DFT results

We ran r2SCAN meta-GGA on a knocked-on carbon atom in C (Fd-3m) (bonded to 4 C, 184-atom cell at 0 K, kicked along [-1 -0.32 -0.49], 54° from pointing at a bonded neighbour, on a line that passes 0.4 Å from the C atom 2.9 Å ahead, one trajectory after a recoil of 42.8 eV) (remark: not checked against measurements) and found that its potential energy over the perfect crystal's (at the trajectory's highest frame) is 35.43 eV.
When a freestanding nanowire (growth direction [111], diameter 0.93 nm) of Pt (Fm-3m) (31 atoms per repeat, 300 K, current along the wire) is calculated with RPBE on rescaled PBEsol geometries (remark: not checked against measurements; very sensitive to the Fermi level), the ballistic conductance is 9.00 G₀, the ballistic conductance per cross-sectional area is 0.979 ×10¹⁵ S/m², the ratio to the bulk's ballistic conductance per area is 0.492 and the ratio to the bulk's conductivity (at the same constant relaxation time) is 0.176.
We ran HISS + transition-state theory with a kT/h prefactor on a Ga dangling bond (backed by two As and one O) near the interface of Al2O3 on Ga-terminated GaAs(001) (0.5 Å into the GaAs from interface 2, the lower cation-terminated (001) face of GaAs against Al2O3, total charge +1, reaction: Ga-H + H in a bond of the channel → bare Ga + H2) (remark: one path at one site in one model; the bonds that change differ from those named; the reactants have a lower arrangement; not checked against measurements) and found that its log10 of the zero-point-corrected forward rate per second (at 125 °C) is 2.7 and its log10 of the zero-point-corrected forward rate per second (at 400 °C) is 7.1.
We ran a collision-limit estimate on ωB97M(2)//PBE0-D3(BJ) on the gas-phase reaction InEtCl2 → InEtCl + Cl (remark: not checked against measurements) and found that its log10 of an upper bound on the high-pressure rate constant in s⁻¹ (200 °C) is -24.8, its log10 of an upper bound on the high-pressure rate constant in s⁻¹ (300 °C) is -17.4 and its log10 of an upper bound on the high-pressure rate constant in s⁻¹ (400 °C) is -12.2.
When Ta(CH₃)₂(NH₃)Cl₂ on N-terminated ε-TaN(10-11) is calculated with optB88-vdW//rev-vdW-DF2 (remark: the same calculation in rev-vdW-DF2 missed its lab check), the formation energy (against Ta(s), CH4(g), HCl(g), NH3(g) and H2(g)) is -4.60 eV.
We ran GGA-PBEsol on La-substituted wurtzite Al₀.₆₇Sc₀.₃₃N (16.7% cation-site substitution) ((0001) film at 0% biaxial strain, one quasi-random Al24Sc16La8N48 cell, uniform polarization reversal through the layered hexagonal structure) (remark: the same calculation in r2SCAN+rVV10 missed its lab check; real films switch at far lower fields) and found that its intrinsic coercive field from the path's steepest slope (forward) is 21.9 MV/cm and its intrinsic coercive field from the path's steepest slope (backward) is 21.8 MV/cm.
When Ti_Ga in CuAu-I ordered In₀.₅Ga₀.₅As (P-4m2) (In and Ga in alternate (001) planes (the real alloy is mostly random), charge +1) is calculated with r2SCAN meta-GGA (remark: such values missed their lab check; one k-point can split like atoms by about 0.3 eV), the initial-state As 3d binding-energy shift from the perfect crystal (mean over 4 atoms 2.5 Å from the defect's centre) is 0.12 eV.
When a shorted metal-ferroelectric-metal structure of Pca2_1 ZrO₂(001) with Ru(0001) as top and bottom electrodes (8 cation planes thick, hcp Ru strained to fit the film, abrupt single-domain model, polarization counted from cubic fluorite) is calculated with TASK on r2SCAN+rVV10 geometries (remark: the same calculation in HSE06 missed its lab check; the electrode is strained by up to 5.5%), the electron barrier (interface that the polarization points away from) is 2.30 eV, the electron barrier (interface that the polarization points toward) is 2.55 eV, the hole barrier (interface that the polarization points away from) is 2.82 eV and the hole barrier (interface that the polarization points toward) is 2.57 eV.
We ran scalar-relativistic r2SCAN on an isolated pair of neutral S atoms (lowest electronic state found, spin-unrestricted) and found that its net number of unpaired spins (0.15 Å apart) is 0.00, its net number of unpaired spins (0.2 Å apart) is 0.00, its net number of unpaired spins (0.25 Å apart) is 0.00, its net number of unpaired spins (0.3 Å apart) is 0.00, its net number of unpaired spins (0.35 Å apart) is 0.00 and its net number of unpaired spins (0.8 Å apart) is 2.
We ran transition-state theory on HSE06-D3(BJ)//r2SCAN+rVV10 on dichlorobis(cyclopentadienyl)hafnium adsorbed on (3 NH₂ + 1 NH₃) per 4 top Al atoms on AlN(0001) (1.00 nm² cell, gas at 10 Pa) (remark: not checked against measurements; the polar slab has an unscreened field) and found that its log10 of the equilibrium fractional coverage by the intact molecule, ignoring reactions (250 °C) is -6.6.
We ran LAK on r2SCAN geometries on an In atom (neighbours O at 2.04, 2.06, 2.07 and 2.12 Å; nearest metal Zn at 3.31 Å; 2.55 Å from the defect) at an O vacancy (charge +2; the missing O was bonded to 3 In and 1 Ga; nearest metals Ga at 2.1 Å, In at 2.4 Å, In at 2.4 Å, In at 2.6 Å and In at 3.1 Å) in low-density a-InGaZnO₄ (ρ = 5.53 g/cm³) (remark: such values missed their lab check, which had only other elements; a learned potential made the glass; the sign means little, as η is near 1) and found that its quadrupole coupling C_Q of ¹¹⁵In is -196 MHz and its field-gradient asymmetry η is 0.96.
When the reaction Ir(Me-amd)(CO)* → Ir(Me-amd)* + CO* on Si-terminated IrSi(011) (axes b < a < c) (Me-amd: N,N'-dimethylacetamidinate) is calculated with rev-vdW-DF2 (remark: this method puts whole depositions too far uphill), the reaction energy (each species adsorbed separately) is 0.57 eV.
We ran ωB97M-V//r2SCAN+rVV10 on an inhibitor layer of CF3C2H4SH (bound by CF3C2H4SH + OH* → C3H4SF3* + H2O) on amorphous SiO₂ surface bearing 4.1 OH groups per nm² (1.45 nm² cell) (remark: r2SCAN+rVV10 missed its lab check on layers' densities and losses; one patch of a glass that a learned potential made; the full layer is unfavourable at 200 °C and 100 Pa; the slab has a lower form; this layer may not form) and found that its reaction energy per added molecule (from 2.8 to 3.4 per nm²) is 0.62 eV and its reaction energy per added molecule (from 3.4 to 4.1 per nm²) is 0.96 eV.
We ran rev-vdW-DF2//r2SCAN+rVV10 on SiMeCl3 adsorbed on bare Ge(100), with buckled dimers (p(2×2)) (coverage 0.78 per nm², intact) (remark: the same calculation in r2SCAN+rVV10 missed its lab check; at best metastable, as a reacted form is lower in r2SCAN+rVV10) and found that its adsorption energy (negative if bound) is -0.43 eV.
We ran r2SCAN+rVV10 on the reaction O-H* + RuCpEt(CO)2 → O-RuEt(CO)2* + CpH (RuCpEt(CO)2 = dicarbonyl(cyclopentadienyl)(ethyl)ruthenium) on β-Si₃N₄(0001) surface terminated with 6.0 OH nm⁻² and 6.0 NH nm⁻² (1.50 nm² cell) (remark: the slab has a lower form) and found that its length of the new Ru-O bond in the product is 1.97 Å.
We ran a collision-limit estimate on PBE0-D3(BJ) on the gas-phase reaction Ir(C5Me5)(chd) → Ir(C5Me5) + chd (chd: 1,3-cyclohexadiene) (remark: not checked against measurements) and found that its log10 of an upper bound on the high-pressure rate constant in s⁻¹ (200 °C) is -28.7, its log10 of an upper bound on the high-pressure rate constant in s⁻¹ (300 °C) is -19.9 and its log10 of an upper bound on the high-pressure rate constant in s⁻¹ (400 °C) is -13.7.
When As_O in monoclinic Ga₂O₃ (charge +2, spin 1/2, on the O site with 3 Ga at a mean 1.91 Å, about C1 symmetry, nucleus: As with 1 O at 1.83 Å and 2 Ga at 2.31 to 2.48 Å, part of the defect and with the most spin) is calculated with PBEsol on HSE06 geometries (remark: this charge is never the stable one), the quadrupole coupling eQVzz/h of ⁷⁵As is -308 MHz and the net spin on the atom (in its Voronoi cell) is 0.497 electrons.
When an inhibitor layer of HCOOH (bound by HCOOH + OH* → CHO2* + H2O) on amorphous Al₂O₃ surface bearing 7.2 OH groups per nm² (1.11 nm² cell) is calculated with HSE06-D3(BJ)//r2SCAN+rVV10 (remark: r2SCAN+rVV10 missed its lab check on layers' densities and losses; one patch of a glass that a learned potential made; sensitive to the site; the slab has a lower form), the saturation coverage (until sites run out or further molecules gain over 0.8 eV less than the first) is 4.5 molecules per nm².
We ran RPBE on Mo self-diffusion along the coincidence interface of Mo(110) with Ru(0001) (matched at 15:16 surface cells, rotated by 24.7°, Ru strained by 3% and 0.9%) (remark: the same calculation in r2SCAN missed its lab check; an idealized interface; metastable, as the host can rebuild around the defect; may depend on the cell's width) and found that its migration barrier of the Mo self-interstitial (along [-111]) is 1.49 eV and its migration barrier of the Mo self-interstitial (along [1-12]) is 1.49 eV.
We ran r2SCAN + Landauer transport on S at the Σ17 (410)[001] symmetric tilt grain boundary in fcc Cu (substituting for Cu, 3.79 solute atoms per nm²) (remark: this method missed its lab check on pure metals' clean boundaries; may not be converged) and found that its specific resistance added to the clean boundary's is 0.515 fΩ m², its specific resistance is 0.644 fΩ m², its mean electron reflection probability is 42.3 % and its Landauer conductance per area is 0.6560 ×10¹⁵ S/m².
We ran CCSD(T)//ωB97X-D3(BJ) on gaseous RuF2(OH) (name: difluoro(hydroxo)ruthenium) (remark: not checked against measurements; spin-contaminated) and found that its vertical ionization energy is 10.42 eV.
We ran r2SCAN+rVV10 on a free-standing (010) slab of monoclinic (P21/c) Hf₀.₅Zr₀.₅O₂ with 6 cation layers (Hf and Zr in alternate planes, 1×2 cell, bare) (remark: not checked against measurements; the k-mesh can miss a band edge) and found that its ionisation energy (mean of both faces) is 8.25 eV, its electron affinity (mean of both faces) is 4.14 eV and its calculated band gap (counting any surface states) is 4.12 eV.
When the Σ55 (756)[11-2] symmetric tilt grain boundary in bcc Nb is calculated with r2SCAN meta-GGA (remark: this method missed its lab check), the grain boundary energy is 1.237 J/m² and the excess volume per area is 0.11 Å.
When the gas-phase reaction SbEt3 → SbEt2 + Et is calculated with PBE0-D3(BJ), the bond dissociation enthalpy at 298 K is 226.9 kJ/mol and the reaction entropy at 298 K and 1 bar is 196 J/(mol K).